CrTe2 (space group #205) by DFT-r2SCAN -> modulus of rigidity (G) 31 GPa, Young's modulus 77 GPa
LiB3O2N2 (space group #115) by DFT-r2SCAN -> modulus of rigidity (G) 161 GPa, Young's modulus 399 GPa
Be2MnO3 (space group #33) by r2SCAN+U -> modulus of rigidity (G) 89 GPa, Young's modulus 230 GPa
rhombohedral Mn5Al8 by DFT-r2SCAN -> modulus of rigidity (G) 62 GPa, Young's modulus 150 GPa
CsAgI2 (space group #63) by DFT-r2SCAN -> modulus of rigidity (G) 6 GPa, Young's modulus 16 GPa
alpha-SrCr2O4 by r2SCAN+U -> modulus of rigidity (G) 63 GPa, Young's modulus 164 GPa
MgSc2GaZrN5 (space group #156) by DFT-r2SCAN -> modulus of rigidity (G) 108 GPa, Young's modulus 273 GPa
Na4MgWO6 (space group #12) by r2SCAN+rVV10 -> modulus of rigidity (G) 66 GPa, Young's modulus 160 GPa
YMn2Ge2 (space group I4/mmm) by DFT-r2SCAN -> modulus of rigidity (G) 51 GPa, Young's modulus 128 GPa
Na2Ti7V2TcO22 (space group #148) by r2SCAN+U -> modulus of rigidity (G) 74 GPa, Young's modulus 190 GPa
GeSe (space group P213) by DFT-r2SCAN -> modulus of rigidity (G) 12.4 GPa, Young's modulus 29.3 GPa
NaHgAs (space group #70) by r2SCAN+rVV10 -> modulus of rigidity (G) 8 GPa, Young's modulus 23 GPa
zincblende CoN by DFT-r2SCAN -> modulus of rigidity (G) 56 GPa, Young's modulus 152 GPa
Sr4As2Te (space group I-42d) by r2SCAN+rVV10 -> modulus of rigidity (G) 25 GPa, Young's modulus 62 GPa
Y2Mn3Ni (space group #194) by DFT-r2SCAN -> modulus of rigidity (G) 37 GPa, Young's modulus 93 GPa
zircon-type NbBO4 by DFT-r2SCAN -> modulus of rigidity (G) 158 GPa, Young's modulus 399 GPa
Ta2V6Fe4Ru12ZnGe7 (space group #216) by DFT-r2SCAN -> modulus of rigidity (G) 79 GPa, Young's modulus 212 GPa
TiTaOs8 (space group #6) by DFT-r2SCAN -> modulus of rigidity (G) 171 GPa, Young's modulus 441 GPa
Ti8Co2CuC8 (space group #129) by DFT-r2SCAN -> modulus of rigidity (G) 158 GPa, Young's modulus 389 GPa
Fr2RaSrBi2 (space group P-4m2) by r2SCAN+rVV10 -> modulus of rigidity (G) 5.4 GPa, Young's modulus 14.4 GPa
Cu4VSe4 (space group P-43m) by DFT-r2SCAN -> modulus of rigidity (G) 30 GPa, Young's modulus 80 GPa
Na7AgPd4Te8 (space group #8) by r2SCAN+rVV10 -> modulus of rigidity (G) 10.6 GPa, Young's modulus 28.8 GPa
ScAsO4 (space group #13) by DFT-r2SCAN -> modulus of rigidity (G) 92 GPa, Young's modulus 238 GPa
Pb3Se2Cl2 (space group #12) by r2SCAN+rVV10 -> modulus of rigidity (G) 9 GPa, Young's modulus 24 GPa
Sc3Zr3IrSb2 (space group #189) by DFT-PBEsol -> modulus of rigidity (G) 41 GPa, Young's modulus 109 GPa
Ba2Mn2OSe2F2 (space group #139) by DFT-r2SCAN -> modulus of rigidity (G) 33 GPa, Young's modulus 86 GPa
K2NiF4-type Ca2SiO4 by DFT-r2SCAN -> modulus of rigidity (G) 112 GPa, Young's modulus 276 GPa; vs expt.: Ca2SiO4 (phase not stated): Young's modulus = 140 GPa
Mn3NiCu2 (space group P42/mmc) by DFT-r2SCAN -> modulus of rigidity (G) 68 GPa, Young's modulus 172 GPa
LiYMo3O8 (space group #156) by r2SCAN+rVV10 -> modulus of rigidity (G) 85 GPa, Young's modulus 221 GPa
Ba4ZnScOsMoO12 (space group #59) by r2SCAN+U+rVV10 -> modulus of rigidity (G) 83 GPa, Young's modulus 211 GPa
KMnGa3 (space group #221) by DFT-r2SCAN -> modulus of rigidity (G) 38 GPa, Young's modulus 92 GPa
Mn3CuC (space group Pm-3m) by DFT-r2SCAN -> modulus of rigidity (G) 78 GPa, Young's modulus 190 GPa